Simulation summary

Formula & Case & Functional & Remark & E_surf [J/m2] \\
\hline
alpha-La & (0001) face, 6.1 Å film & WC & doubtful: it includes the strain energy of another functional's geometry & 0.77 \\